At the PET-MAD-S 1.6 (machine-learned potential) level, In<sub>4</sub>Al<sub>2</sub>N<sub>5</sub>Sb (No. 156) shows a volume of 16 A^3/atom.

According to HSE, SiGe (P63mc) has a volume of 21 A^3/atom.

At the HSE level, WNi<sub>6</sub>Sn (No. 123) shows an elastic stiffness coefficient c<sub>33</sub> of 275.3 GPa, an elastic stiffness coefficient c<sub>44</sub> of 25.12 GPa, a ν<sub>H</sub> of 0.387, a polycrystalline P-wave velocity of 4.954 km/s, a transverse acoustic velocity v<sub>T</sub> in polycrystalline form of 2.124 km/s and a Debye temperature derived from elastic moduli of 311.4 K.

According to HISS, TiP (No. 187) (remark: without LO-TO splitting) has a highest Γ-point phonon frequency of 345 cm-1.